At the r²SCAN+D3(BJ) level, a neutral Te vacancy in Ti3Te2 (I4/mmm) (45-atom cell) shows a mean outward shift of the defect site's first shell of neighbours of -0.019 Å and a largest shift of a host atom of 0.114 Å.
At the PET-MAD-S 1.6 (machine-learned potential) level, Cu2AlBSe4 (I-4) shows an elastic constant C44 of 49.39 GPa, a Poisson's ratio (Hill average) of 0.289, a longitudinal speed of sound in a polycrystal of 4.881 km/s, a transverse speed of sound in a polycrystal of 2.658 km/s and an elastic Debye temperature of 329.5 K.